Calculated properties

formula; symmetry; functional; result
HfNb2Ga; No. 63; DFT-r2SCAN; states at Fermi level with spin-orbit coupling 0.81 per eV per atom
CsZnZrTe3; No. 11; r²SCAN+rVV10; states at Fermi level with spin-orbit coupling 0.13 per eV per atom
V4Sn2CN; P-3m1; DFT-r2SCAN; states at Fermi level with spin-orbit coupling 0.53 per eV per atom
LaPtIn5; No. 123; DFT-r2SCAN; states at Fermi level with spin-orbit coupling 0.40 per eV per atom
Gd2YNiPt2Sn3; Amm2; DFT-r2SCAN; states at Fermi level with spin-orbit coupling 0.29 per eV per atom
Na3La2PaS6; No. 12; DFT-r2SCAN; states at Fermi level with spin-orbit coupling 0.56 per eV per atom
TmMgSn; I4/mmm; DFT-r2SCAN; states at Fermi level with spin-orbit coupling 0.30 per eV per atom
BaRhSn2; No. 63; DFT-r2SCAN; states at Fermi level with spin-orbit coupling 0.43 per eV per atom
MgPt2Zn6; No. 12; DFT-r2SCAN; "states at Fermi level with spin-orbit coupling 0.22 per eV per atom; cohesive energy with spin-orbit coupling 2.72 eV/atom"
Ag2CuGeTe4; I-4; r²SCAN+rVV10; states at Fermi level with spin-orbit coupling 0.57 per eV per atom
La10US16; No. 81; DFT-r2SCAN; states at Fermi level with spin-orbit coupling 0.33 per eV per atom
Hf5Fe4Co; P4/mmm; DFT-r2SCAN; "states at Fermi level with spin-orbit coupling 0.38 per eV per atom; cohesive energy with spin-orbit coupling 5.51 eV/atom"
Ta5Al4; No. 193; DFT-r2SCAN; "states at Fermi level with spin-orbit coupling 0.30 per eV per atom; cohesive energy with spin-orbit coupling 6.02 eV/atom"
V2Ir9Pt; No. 123; DFT-r2SCAN; "states at Fermi level with spin-orbit coupling 0.79 per eV per atom; cohesive energy with spin-orbit coupling 6.33 eV/atom"
Sc4AsTeSe2; P2/m; DFT-r2SCAN; states at Fermi level with spin-orbit coupling 0.50 per eV per atom
KH2Te; No. 63; DFT-r2SCAN; states at Fermi level with spin-orbit coupling 0.07 per eV per atom
Ni2Ir; No. 8; DFT-r2SCAN; "states at Fermi level with spin-orbit coupling 1.19 per eV per atom; cohesive energy with spin-orbit coupling 5.14 eV/atom"
La6Sn2Si; No. 38; DFT-r2SCAN; states at Fermi level with spin-orbit coupling 0.69 per eV per atom
ordered W0.75Mo2.25Ge; No. 6; DFT-r2SCAN; states at Fermi level with spin-orbit coupling 0.46 per eV per atom
GdPt2In; P63/mmc; DFT-r2SCAN; states at Fermi level with spin-orbit coupling 0.49 per eV per atom
Ta3W4Mo; No. 123; DFT-r2SCAN; states at Fermi level with spin-orbit coupling 0.45 per eV per atom
Sc6NiIr5; Cmmm; DFT-r2SCAN; "states at Fermi level with spin-orbit coupling 0.29 per eV per atom; cohesive energy with spin-orbit coupling 6.05 eV/atom"
MgPtAu4; No. 15; DFT-r2SCAN; states at Fermi level with spin-orbit coupling 0.37 per eV per atom
NbMnSb; No. 216; DFT-r2SCAN; states at Fermi level with spin-orbit coupling 0.34 per eV per atom